Computed values

GeH4 adsorbed on chlorine-passivated Si$_{0.5}$Ge$_{0.5}$(100)-(2×1) surface with a single Cl on every dimer atom (surface cell area 1.22 nm²) was studied in r2SCAN+rVV10 (remark: one random arrangement of the alloy), where its shortest germanium–chlorine distance, from the molecule to the surface equals 3.67 Å.